* amorphous InGaZnO_x (In/Ga/Zn molar ratio 1/4/1), O atom (neighbours Ga at 1.85 Å (which has 4 O), Ga at 1.92 Å (5 O), Ga at 1.95 Å (4 O); 3.72 Å from the defect) at interstitial H (charge -1; as H on metal; nearest metals In at 1.9 Å, Ga at 1.9 Å, Zn at 2.6 Å, Ga at 2.8 Å and Zn at 3.1 Å): HSE06 on r2SCAN geometries (remark: such values missed their lab check; a learned potential made the glass; usually not the lowest form at this charge; includes a lasting rearrangement of the glass) quadrupole coupling C_Q of ¹⁷O 3.71 MHz, field-gradient asymmetry η 0.05